Within HSE, RbHgTlCl6 (space group P312) (remark: doubtful: it includes the strain energy of another functional's geometry) is found to have a formation enthalpy of -1.03 eV atom⁻¹.

Within GGA-PBEsol, Ba2InPbP (space group P21/m) (remark: without LO-TO splitting) is found to have a top zone-centre optical mode of 312 cm-1.